Calculated properties

With PET-OMat-S (machine-learned potential), we obtain for monoclinic As1 Br5 Sn4 [C2/m, #12] a formation energy of -0.7 eV/atom.

Calculations on ZrSi3C4 [R3m] with r2SCAN+rVV10 (remark: doubtful: it includes the strain energy of another functional's geometry) yield a formation energy of -0.2 eV/atom.